α-cristobalite SiO$_2$ cut along the (101) plane and hydroxylated to 4.9 Q³ Si–OH groups per nm², etch step (*O)2(*S)SiF + HF(g) + NH3(g) → (*O)2SiF2 + *SH + NH3(g) (HF breaking the Si-S back bond, with NH3 as the proton's relay; S in place of one of the site's O neighbours), lateral cell size: 1.63 nm²; HSE06-D3(BJ)//r²SCAN+rVV10 (remark: r2SCAN+rVV10 missed its lab check on barriers; a proton is already shared or passed in the adsorbed state); activation barrier (from the adsorbed state) 1.17 eV; overall barrier (largest rise from any state to a later one, desorption included) 1.60 eV